DFT results

isolated neutral Xe–Ba diatomic system, lowest state identified, negative values mean the barium end is negative by scalar-relativistic r2SCAN -> dipole moment μ at an interatomic distance of 1.4 Å 0.04 D, dipole moment μ at an interatomic distance of 1.5 Å -0.65 D, dipole moment μ at an interatomic distance of 1.6 Å -0.07 D, dipole moment μ at an interatomic distance of 1.8 Å 0.56 D, dipole moment μ at an interatomic distance of 2 Å 0.80 D, dipole moment μ at an interatomic distance of 2.2 Å 0.46 D
gaseous Zr(C4H14NSi2)(OiPr)(C5H5)2 (C4H14NSi2 has SMILES C[SiH](C)[N-][SiH](C)C), from the crystal with space group P21/c, 4 formula units per primitive cell, an ordered model of a disordered crystal by rev-vdW-DF2 -> dipole moment μ 2.45 D, average Zr–O bond length 1.958 Å, average Zr–N bond length 2.131 Å, average Zr–C bond length 2.578 Å
gaseous Nb(NH2NH)Br4 by ωB97X-D3(BJ) -> dipole moment μ 6.96 D
gaseous GeCl by PBE0-D3(BJ) -> electric dipole moment 1.69 D, HOMO level -5.18 eV, calculated H-L gap 2.05 eV, ZPE 2.4 kJ/mol, standard molar entropy at 298 K 246 J/(mol K), strongest IR band position (harmonic) 401 cm^-1
gaseous SiHEt3, name: triethylsilane by ωB97M-V without VV10//ωB97X-D3(BJ) -> μ 0.59 D
gaseous Ru(EtCp)(dmpd), dmpd: 2,4-dimethylpentadienyl by ωB97X-D3(BJ) -> dipole moment μ 1.03 D
gaseous MoCp(NH2), name: amido(cyclopentadienyl)molybdenum by ωB97M-V without VV10//ωB97X-D3(BJ) -> μ 0.64 D
gaseous MoF6 by ωB97X-D3(BJ) -> dipole moment μ 0.00 D
gaseous Ru(C9H12)(acac)2 (C9H12 has SMILES C1=CC2CC=CC(C1)C2), from the crystal with space group P-1, 2 formula units per primitive cell by rev-vdW-DF2 -> dipole moment μ 1.52 D, average Ru–O bond length 2.075 Å, average Ru–C bond length 2.194 Å
gaseous GeMe(NH2), name: amido(methyl)germanium by ωB97M-V without VV10//ωB97X-D3(BJ) -> μ 1.13 D
gaseous Sn(nPr)Cl3 by PBE0-D3(BJ) -> electric dipole moment 4.06 D, HOMO level -8.64 eV, calculated H-L gap 6.70 eV, ZPE 255.9 kJ/mol, standard molar entropy at 298 K 448 J/(mol K), strongest IR band position (harmonic) 379 cm^-1
gaseous Ge(OH)(acac), name: (acetylacetonato)(hydroxo)germanium by ωB97M-V without VV10//ωB97X-D3(BJ) -> μ 2.44 D